[PBEsol] (10-10)-oriented Mg3Rh2NiIn3 surface (P-62m), 19.6 Å thin film: average DOS within approximately ±0.2 eV of the Fermi level = 0.457 states/eV per atom
[BEEF-vdW] La6Ru6ZnCd2 (Immm): average DOS within approximately ±0.4 eV of the Fermi level = 0.844 states/eV per atom